| Compound | Symmetry | Case | Method | Result |
|---|---|---|---|---|
| Re3Si | Pm-3n | - | HISS | density of states within about 0.2 eV of the Fermi level 0.689 states/eV per atom |
| CuPdN2 | I-42d | - | r2SCAN | density of states within about 0.2 eV of the Fermi level 0.634 states/eV per atom |
| trigonal Hf₂Ni₃CuAl₂ | P3m1 | - | r2SCAN | density of states within about 0.2 eV of the Fermi level 0.367 states/eV per atom |
| PdNb2S6 | C2/m | -1.2% biaxial strain in the (010) plane | rVV10 | density of states within about 0.2 eV of the Fermi level 0.164 states/eV per atom; energy relative to the unstrained cell 2.154 meV/atom; mean in-plane stress, positive in tension -1.499 GPa |